{"compound": "clean Si-Co-Si trilayer-terminated CoSi2(111)", "system": "C atom (in C8H21N2Si; bonded to 3 H and C; one of 6 alike) of reacted SiH2(NHtBu)2 (split into C8H21N2Si (on Co and Si) and H (on Co and Si)), surface coverage 0.91 nm⁻²", "method": "r²SCAN+rVV10", "remark": "other products may be lower", "C–H bond length [angstrom]": 1.09, "bond length d(C-C) [angstrom]": 1.52, "vertical distance above the highest heavy atom of the adsorbate-free surface [angstrom]": 3.5}
{"compound": "bare Si(100) p(2×2) surface with tilted dimers", "system": "C atom (bonded to 3 H and C; one of 2 alike) of intact adsorbed SiH3(NEt2), surface coverage 0.85 nm⁻²", "method": "r²SCAN+rVV10", "remark": "at best metastable, as a reacted form is lower", "C–H bond length [angstrom]": 1.09, "bond length d(C-C) [angstrom]": 1.51, "vertical distance above the highest heavy atom of the adsorbate-free surface [angstrom]": 2.7}
{"compound": "Ru(0001)-(2×2) with 0.25 ML of O in hcp sites", "system": "C atom (bonded to 3 H and Si; C-Si 1.86 Å; one of 4 alike) of intact adsorbed SiMe3(NHSiMe3), surface coverage 0.99 nm⁻²", "method": "r²SCAN+rVV10", "C–H bond length [angstrom]": 1.09, "vertical distance above the highest heavy atom of the adsorbate-free surface [angstrom]": 3.2}
{"compound": "CH3-terminated α-cristobalite SiO2(101) (4.9 Si-CH3/nm²)", "system": "surface C atom (bonded to 3 H, and to O of the adsorbate; 0.9 Å above the adsorbate-free surface's top heavy atom) beside reacted O2 (turned into CH3O2 (with CH3 from the slab, on Si)), surface coverage 0.61 nm⁻²", "method": "r²SCAN+rVV10", "remark": "other products may be lower", "C–H bond length [angstrom]": 1.09, "C–O(ads) bond length [angstrom]": 1.41}
{"compound": "GaAs", "system": "H(i)-C(As) pair, C3v-symmetric defect, net charge 0", "method": "RPBE at r²SCAN's lattice", "length of the C–H bond at the defect center in a supercell of 64 lattice sites with single-k-point sampling [angstrom]": 1.112}
{"compound": "gaseous bis(ethylcyclopentadienyl)ruthenium (Ru(EtCp)2)", "system": "C atom (bonded to H, 2 C and Ru; the lower in binding energy of 2 such; one of 4 alike), molecule in vacuo", "method": "r²SCAN+rVV10", "C–H bond length [angstrom]": 1.08, "bond length d(C-C) [angstrom]": 1.43, "C–Ru bond length [angstrom]": 2.18}
{"compound": "pristine C54 TiSi2(001)", "system": "C atom (in C8H21N2Si; bonded to 3 H and C; one of 6 alike) of reacted SiH2(NHtBu)2 (split into C8H21N2Si (on Si and Ti) and H (on Si)), surface coverage 0.64 nm⁻²", "method": "r²SCAN+rVV10", "remark": "the thin slab distorts; the surface is metastable, as it has a lower form; other products may be lower", "C–H bond length [angstrom]": 1.09, "bond length d(C-C) [angstrom]": 1.52, "vertical distance above the highest heavy atom of the adsorbate-free surface [angstrom]": 3.4}
{"compound": "gaseous tetramethylgermane (GeMe4)", "system": "C atom (bonded to 3 H and Ge; one of 4 alike), molecule in vacuo", "method": "r²SCAN+rVV10", "C–H bond length [angstrom]": 1.09, "C–Ge bond length [angstrom]": 1.95}